Simulation summary

Rb2NaCu2Br6 (C2/m, #12) / r2SCAN+rVV10 / Cu–Br nearest-neighbor distance: 2.31 angstrom / Na–Br nearest-neighbor distance: 2.89 angstrom / Rb–Br nearest-neighbor distance: 3.43 angstrom
Zr2S2IBr (Pmm2, #25) / r2SCAN+rVV10 / Zr–S nearest-neighbor distance: 2.54 angstrom / Zr–Br nearest-neighbor distance: 2.74 angstrom / Zr–I nearest-neighbor distance: 2.93 angstrom